Simulation summary

AlN, (Ga_Al–Ga_Al) defect complex; DFT-r2SCAN; binding energy of the complex (energy released on pairing) for Ga_Al⁰ + Ga_Al⁰ → (Ga_Al-Ga_Al)⁰ 0.00 eV